formula  space group  system  method  hole deformation potential Ξ$_{h}$ [eV]
NaInSn$_{2}$  P2$_{1}$2$_{1}$2$_{1}$  -  strained cells' levels (r²SCAN, without spin-orbit coupling)  1.5
InAlSb$_{2}$  P$\bar{4}$m2  -  strained cells' levels (r²SCAN, without spin-orbit coupling)  3.0
NbI2Br2  Immm  -  strained cells' levels (r²SCAN, without spin-orbit coupling)  1.0
Rb$_{2}$TeS  Pnma  -  strained cells' levels (r²SCAN, without spin-orbit coupling)  1.3
MgHgTe$_{2}$  R3m  -  strained cells' levels (r²SCAN, without spin-orbit coupling)  1.8
Ge$_{2}$SeS  Pmc2$_{1}$  -  strained cells' levels (r²SCAN, without spin-orbit coupling)  2.8
Ba3ZnO4  R-3c  temperature: 900, bands: hse06, carriers: holes, doping: 19  strained cells' levels (r²SCAN, without spin-orbit coupling)  1.1
KCuSe  P6$_{3}$/mmc  -  strained cells' levels (r²SCAN, without spin-orbit coupling)  3.5
Bi3InSe6  R3m  -  strained cells' levels (r²SCAN, without spin-orbit coupling)  4.3
2H-indium(II) selenide  P6$_{3}$/mmc  -  strained cells' levels (r²SCAN, without spin-orbit coupling)  2.7
HgZn3Se4  Pmn21  -  strained cells' levels (r²SCAN, without spin-orbit coupling)  2.4
NaP2  C2/m  -  strained cells' levels (r²SCAN, without spin-orbit coupling)  1.2
ternary skutterudite Rh2Ge3S3  R-3  -  strained cells' levels (r²SCAN, without spin-orbit coupling)  3.1
AlSiS  R$\bar{3}$m  -  strained cells' levels (r²SCAN, without spin-orbit coupling)  4.1
Al$_{4}$SiC$_{4}$  P6$_{3}$mc  -  strained cells' levels (r²SCAN, without spin-orbit coupling)  3.5
CuHg$_{2}$AlS$_{4}$  I$\bar{4}$  -  strained cells' levels (r²SCAN, without spin-orbit coupling)  1.0
ZnBe$_{2}$Te$_{3}$  Cc  -  strained cells' levels (r²SCAN, without spin-orbit coupling)  2.1
CuAlTe$_{2}$ (copper aluminium ditelluride)  I$\bar{4}$2d  temperature: 600, bands: hse06, carriers: holes, doping: 19  strained cells' levels (r²SCAN, without spin-orbit coupling)  1.3
TlGaSe3  P21/c  -  strained cells' levels (r²SCAN, without spin-orbit coupling)  0.9
NaSbI$_{4}$  P2/c  temperature: 600, bands: hse06, carriers: holes, doping: 19  strained cells' levels (r²SCAN, without spin-orbit coupling)  1.3
Sr2SiS4  P21/m  -  strained cells' levels (r²SCAN, without spin-orbit coupling)  2.3
Ga$_{7}$AlAs$_{8}$  F$\bar{4}$3m  -  strained cells' levels (r²SCAN, without spin-orbit coupling)  2.2
Al$_{2}$SnTe  I$\bar{4}$2d  -  strained cells' levels (r²SCAN, without spin-orbit coupling)  1.2
Cd$_{2}$Zn$_{2}$TeS$_{3}$  C2  -  strained cells' levels (r²SCAN, without spin-orbit coupling)  1.9
Zn2TeSe  I-42d  -  strained cells' levels (r²SCAN, without spin-orbit coupling)  1.9
Al2SbP  I-42d  -  strained cells' levels (r²SCAN, without spin-orbit coupling)  1.9
Sb$_{2}$Se$_{3}$ (diantimony triselenide)  Pnma  -  strained cells' levels (r²SCAN, without spin-orbit coupling)  2.9
MgZnS$_{2}$  Pna2$_{1}$  temperature: 300, bands: hse06, carriers: holes, doping: 19  strained cells' levels (r²SCAN, without spin-orbit coupling)  2.0
Sb$_{2}$TeSe$_{2}$  R3m  -  strained cells' levels (r²SCAN, without spin-orbit coupling)  4.1
AgMg$_{2}$GaS$_{4}$  Pmn2$_{1}$  temperature: 600, bands: hse06, carriers: holes, doping: 19  strained cells' levels (r²SCAN, without spin-orbit coupling)  1.7
CdZn2Te3  Imm2  temperature: 900, bands: hse06, carriers: holes, doping: 19  strained cells' levels (r²SCAN, without spin-orbit coupling)  2.3
YCu$_{2}$ScTe$_{4}$  P3m1  temperature: 300, bands: hse06, carriers: holes, doping: 19  strained cells' levels (r²SCAN, without spin-orbit coupling)  2.1